DFT-PBEsol predicts that TaNb2CrN2 in P4/nmm has a wavenumber of the lowest-lying optical phonon at the Brillouin zone centre (negative if imaginary) of 65.06 cm-1. PET-MAD-S 1.6 (machine-learned potential) gives Na2CdSiSe4 in I-4 a wavenumber of the lowest-lying optical phonon at the Brillouin zone centre (negative if imaginary) of 42.05 cm-1. DFT-PBEsol gives LaNiCu2 in P-1 a wavenumber of the lowest-lying optical phonon at the Brillouin zone centre (negative if imaginary) of 67.79 cm-1. MACE-MPA-0 (machine-learned potential) gives LaZnPS in R-3m a wavenumber of the lowest-lying optical phonon at the Brillouin zone centre (negative if imaginary) of 59.90 cm-1. EAM (force field) predicts that TiFe2Co5 in I4/mmm has a wavenumber of the lowest-lying optical phonon at the Brillouin zone centre (negative if imaginary) of 129.6 cm-1. DFT-PBEsol gives Ag3Cu2 in P4/mmm a wavenumber of the lowest-lying optical phonon at the Brillouin zone centre (negative if imaginary) of 43.87 cm-1. MACE-MPA-0+D3(BJ) (machine-learned potential) predicts that CaOBr in C2/m has a wavenumber of the lowest-lying optical phonon at the Brillouin zone centre (negative if imaginary) of 62.29 cm-1. PET-OMat-S+D3(BJ) (machine-learned potential) gives W2MoS4Te2 in Cm a wavenumber of the lowest-lying optical phonon at the Brillouin zone centre (negative if imaginary) of 79.63 cm-1. bond-order (force field) gives CdZn4Te5 in Cm a wavenumber of the lowest-lying optical phonon at the Brillouin zone centre (negative if imaginary) of 62.60 cm-1. PET-OMAD-S (machine-learned potential) gives InGaNAs in Pmc21 a wavenumber of the lowest-lying optical phonon at the Brillouin zone centre (negative if imaginary) of 60.94 cm-1. MACE-MPA-0 (machine-learned potential) predicts that Ni3AuSn6 in R-3m has a wavenumber of the lowest-lying optical phonon at the Brillouin zone centre (negative if imaginary) of 49.11 cm-1. DFT-PBEsol gives W7Mo5 in C2/m a wavenumber of the lowest-lying optical phonon at the Brillouin zone centre (negative if imaginary) of 101.2 cm-1.